Computed values

- regular network Al-O bond near the interface of a-InGa3Zn2O8 with an a-Al2O3 overlayer, 0.1 Å into the amorphous InGa3Zn2O8 from interface 1, total charge 0, reaction: among the atoms of Al-O + H2, a step that breaks In-O and H-H and forms In-H, Zn-O and O-H: HSE06 (remark: one path at one site in one model; not checked against measurements) energy change of the reaction (products minus reactants) 0.89 eV
- a free-standing (111) film of 5 cation layers cut from polar orthorhombic (Pca21) ZrO2, polar axis c, at +3% biaxial strain, with 1 × (OH⁻ added on the positive face and H⁺ added on the negative face) per 49 Å² cell: PBEsol on r2SCAN+rVV10 geometries (remark: not checked against measurements) specific surface energy (mean of both faces, relative to the equally strained crystal and free H2O at 0 K) 1.05 J/m2, energy relative to the bulk monoclinic (P21/c) phase without strain and free H2O at 0 K 435.5 meV per cation, energy of the equally strained parent crystal relative to the unstrained bulk monoclinic (P21/c) phase 118.1 meV per cation, E_ads per charge pair put on the faces of the bare film by taking up H2O (negative if favourable) -1.472 eV
- Al-doped rutile TiO2 with 2 Al replacing Ti and 1 O vacancy per 16 formula units, most stable configuration found, (100)-oriented film, +1% in-plane biaxial strain, P1 symmetry, axes of the ideal rutile cell: PBEsol on r2SCAN+rVV10 geometries (remark: not checked against measurements; the rutile cell can't hold a distortion that may lower it) average BEC of O along a -2.70 e, ⟨Z*_bb⟩ of O -2.77 e, avg. O Born effective charge (BEC, cc component) -3.40 e
- monocation [YF2(H2O)6]⁺ in water solution, trigonal dodecahedral, S = 0: B3LYP-D4/C-PCM with no outer waters O–H bond length of the H with the most positive partial charge 0.970 Å, ZPE 383.4 kJ/mol, ligancy of Y 8
- B1 ScSb, r2SCAN-relaxed structure: r2SCAN + spin-orbit coupling (remark: without dispersion, so weakly bound layers or chains may lie too far apart) ballistic conductance per unit area across the (001) plane 0.147 ×10¹⁵ S/m², ballistic conductance per unit area across the (110) plane 0.150 ×10¹⁵ S/m², ballistic conductance per unit area across the (111) plane 0.152 ×10¹⁵ S/m²
- the aqueous cleavage of the Ge-Ge bond of GeH(OH)2-GeH3 (a cluster model of germanium) by F⁻, 3 further explicit waters, etchant at 1 mol/L, associative path: r2SCAN-D4/SMD//B3LYP-D4 (remark: this method missed its lab check) free energy of the pre-reaction complex with respect to the isolated reactants at 25 °C 19.7 kJ/mol, Gibbs free energy at 25 °C of adduct intermediate Int1 referenced to the infinitely separated reactants 38.6 kJ/mol, free energy of the Ge–Ge cleavage transition state TS2 at 25 °C relative to the reactants at infinite separation 104.6 kJ/mol, Gibbs energy of the 2nd intermediate with respect to the infinitely separated reactants at 25 °C (bond ruptured, new group attached to the centre) 97.6 kJ/mol, TS3 free energy referenced to the free reactants (Ge-O bond making, 25 °C) 106.8 kJ/mol, ΔG(INT3) vs. separated reactants (bond broken, new group on the center, 25 °C) 97.2 kJ/mol
- ring-opening step cyclo[C(CCH)CCCHCH]* -> CHCC(C)CHCHC* on the Ir(211) surface: harmonic transition-state theory on r2SCAN+rVV10//rev-vdW-DF2 (remark: the same calculation in rev-vdW-DF2 missed its lab check on barriers) decadic logarithm of the forward rate coefficient in s⁻¹ at 200 °C 3.4, decadic logarithm of the forward rate coefficient in s⁻¹ at 300 °C 5.1, decadic logarithm of the forward rate coefficient in s⁻¹ at 400 °C 6.3, log10(k_rev/s⁻¹) at 300 °C 1.4
- F-doped rutile TiO2 with 4 F replacing O and 1 Ti vacancy per 8 formula units, most favorable arrangement found, cell and ions relaxed, space group C2/m, axes referred to ideal rutile, a ≤ b: PBEsol (remark: the same calculation in r2SCAN+rVV10 missed its lab check; undoped rutile TiO2 comes out much too soft) ω_soft (E ∥ a) 63 1/cm, wavenumber of the soft transverse optical phonon polarised along b 63 1/cm, soft-mode frequency along the c axis 63 1/cm, soft-mode dielectric strength normalised to the sum over all polar phonons (E ∥ a) 0.39, soft-mode fraction of the ionic dielectric constant along b 0.39, fraction of the c-axis ionic permittivity due to the soft mode 0.29
- amorphous InGaZnO4 (a-InGaZnO4), O atom (bonded to 2 Ga and 1 Zn; to 1 In, 2 Ga and 1 Zn without the defect; 3.25 Å from the defect) at an O vacancy holding two H (charge +2; as one H on metal and a hydroxyl; the missing O was bonded to 2 Ga and 1 Zn; nearest metals Ga at 1.8 Å, Ga at 1.9 Å, Zn at 2.5 Å, Zn at 3.9 Å and Ga at 3.9 Å): LAK on r2SCAN geometries (remark: such values missed their lab check; a learned potential made the glass) ¹⁷O C_Q 3.46 MHz
- amorphous multicomponent oxide with In, Ga and Zn cations in a mole ratio of 1:3:2, O atom (bonded to 2 In and 1 Ga; 3.45 Å from the defect) at an O vacancy holding two H (charge +2; as one H on metal and a hydroxyl; the missing O was bonded to 2 In and 1 Ga; nearest metals Ga at 1.9 Å, In at 2.1 Å, In at 2.2 Å, Ga at 3.2 Å and Ga at 3.2 Å): r2SCAN (remark: such values missed their lab check; a learned potential made the glass) ¹⁷O C_Q 4.02 MHz, quadrupolar asymmetry 0.49
- threefold-coordinated Ge atom with one dangling bond and three Ge neighbours, near the interface between GeO2 and Ge(001), 0.8 Å from interface 1 on the Ge side: HSE06 (remark: one site in one model; shallow levels aren't counted) thermodynamically stable charge state with the Fermi level at the Ge valence band maximum 0.00 e, stable charge q with the Fermi energy at the bottom of the Ge conduction band -1 e
- amorphous HfO2 with 6.7 OH per nm², reaction [C4H10O3P]H* + HfI4 → [C4H10O3P]HfI3* + HI at a full inhibitor layer of butylphosphonic acid (bound by BuPO3H2 + OH* → PC4H10O3* + H2O; 3.3 per nm²), 1.19 nm² cell, gas at 10 Pa: transition-state theory on ωB97M-V//r2SCAN+rVV10 (remark: not checked against measurements; from a constrained structure, not a true saddle; one patch of a glass that a learned potential made; the top may be a constrained point on the way into the layer; with estimated vibrations) log10 of the net rate per site in s⁻¹ at 150 °C, ignoring competing reactions 3.5, log10 of the net rate per site in s⁻¹ at 250 °C, ignoring competing reactions 2.6, log10 of the net rate per site in s⁻¹ at 350 °C, ignoring competing reactions 1.9
- CH3C(CH3)CH3 on Ru(0001): rev-vdW-DF2 shortest C–Ru bond length between adsorbate and surface 2.17 Å, max. C-C bond length (adsorbate) 1.53 Å
- an isolated pair of neutral H and Zr atoms, lowest electronic state found, the interaction energy over the bare nuclei's repulsion: scalar-relativistic r2SCAN (remark: not checked against measurements) screening function at r = 0.25 Å 0.230, screening function at r = 0.3 Å 0.191, screening function at r = 0.35 Å 0.161
- B20 CoSi(001) / about 10 Å of melt-quenched TaN / B20 CoSi(001) junction, lowest-energy structure of 3 small-cell samples, stack written from bottom to top, close-packed directions parallel: PBEsol + Landauer transport (remark: the same calculation in r2SCAN missed its lab check on sharp joins of pure metals; a learned potential made the glass; sensitive to the cell, as the crystal has few channels; its magnetic state is unsure) Sharvin-corrected specific resistance 56.0 fΩ m², average probability of electron reflection 80.7 %, area-normalized Landauer conductance 0.01442 ×10¹⁵ S/m²
- ZnCl2(s) (Pna21), etch reaction ZnCl2(s) + CH3CN(g) → ZnCl2(CH3CN)(g): rev-vdW-DF2//r2SCAN+rVV10 (remark: only r2SCAN+rVV10 has a lab check's verdict) overall ΔE per removed atom 0.77 eV
- amorphous In-Ga-Zn oxide (In:Ga:Zn = 2:2:1), Ga atom (bonded to 5 O; 3.86 Å from the defect) at interstitial H (charge -1; as H on metal; nearest metals In at 1.7 Å, In at 3.1 Å, In at 3.2 Å, Ga at 3.4 Å and Ga at 3.5 Å): r2SCAN (remark: such values missed their lab check; a learned potential made the glass; usually not the lowest form at this charge; includes a lasting rearrangement of the glass) ⁷¹Ga quadrupole coupling constant (C_Q) 15.4 MHz, quadrupolar asymmetry 0.41
- Gd-substituted AlN in the layered hexagonal phase, kept flat, with Gd at 33.3% cation-site occupancy, film constrained in plane to the (0001) net of the wurtzite phase, equibiaxial strain -2%, alloy modeled by one Al32Gd16N48 SQS: r2SCAN (remark: not checked against measurements) relative energy with respect to the wurtzite film 458.3 meV per formula unit
- α-Al2O3, point defect Pd_Al, N_defect = 1e20 cm^-3, charge state +1, free-carrier scattering omitted: PBEsol (partly with r2SCAN force constants) + T-matrix and Boltzmann transport (remark: the same calculation in r2SCAN missed its lab check on dopants that give free carriers; the defect's scattering is probably a little low) mean phonon scattering rate at 2 THz due solely to defect-induced IFC changes 0.22 ns⁻¹, mean phonon scattering rate at 3 THz due solely to defect-induced IFC changes 1.2 ns⁻¹, mean phonon scattering rate at 4 THz due solely to defect-induced IFC changes 3.7 ns⁻¹, mean phonon scattering rate at 6 THz due solely to defect-induced IFC changes 19 ns⁻¹, mean phonon scattering rate at 8 THz due solely to defect-induced IFC changes 34 ns⁻¹, mean phonon scattering rate at 12 THz due solely to defect-induced IFC changes 85 ns⁻¹
- beta-Si3N4, germanium diffusing interstitially, path: the lowest for long-range travel along one line, charge 0: r2SCAN (remark: not checked against measurements) E_mig 0.05 eV, ΔV_m (> 0 if the migration barrier rises under compression) -0.3 Å³, strain derivative of the migration barrier for biaxial strain in the (001) plane (tensile positive) -10 meV/%, dE_m/dε (uniaxial stress ∥ [100], tensile ε > 0) -3 meV/%
- Ga-substituted Al0.67Sc0.33N in the layered hexagonal phase, kept flat, with Ga at 33.3% cation-site occupancy, σ = 0, single SQS configuration, Sc16Al16Ga16N48: LDA a-axis lattice parameter 3.417 Å, unit-cell edge c 4.353 Å
- Ga dangling bond (backed by three N) with added O near the interface of SiO2 on the polar faces of GaN, d = 0.6 Å into GaN, interface 1: Ga-polar GaN(0001)/SiO2: HISS (remark: one site in one model; the site was built around H, so may be tight; a lower structure may be missing; the passivant also bonds to other atoms; not checked against measurements) E_b(O) at constant q = 0 (vs. free O atom, E_b > 0 means bound) 4.02 eV, E_b(O) at constant q = -1 (vs. free O atom, E_b > 0 means bound) 6.83 eV, E_b vs. free O atom (E_F = E_v + E_g/2 in GaN, > 0 if bound) 3.29 eV, O removal energy referenced to the free atom at E_F = E_v + E_g of GaN (positive if bound) 6.70 eV
- rearranged form of amorphous SiO2 with F, one impact of a neutral 25 eV H atom, incident along the normal, aimed at a point 0.1 Å from the highest Si atom, on a line that passes 0.89 Å from F 0.8 Å above the top and 0.10 Å from Si 0.4 Å below the top, slab at 0 K, depths below the host's highest atom, negative above it: r2SCAN molecular dynamics (remark: one trajectory, not a mean; a learned potential made the glass) projectile nearest-neighbour distance after 5.6 fs 0.78 Å, projectile nearest-neighbour distance after 6.4 fs 1.06 Å, projectile nearest-neighbour distance after 7.4 fs 1.64 Å, projectile nearest-neighbour distance after 8.4 fs 2.03 Å, projectile nearest-neighbour distance after 9.3 fs 2.52 Å, projectile nearest-neighbour distance after 10.3 fs 3.06 Å
- polar orthorhombic (Pca21) ZrO2 with Sr on 3.12% of the cation sites and compensating vacancies on 1.56% of the O sites, (111) thin film, 0% epitaxial strain, one Zr31SrO63 SQS supercell, lowest unconstrained path found for ferroelectric switching of 32 f.u.: r2SCAN+rVV10 saddle-point volume per cation site 34.10 Å³, calculated energy band gap (at the transition state) 4.29 eV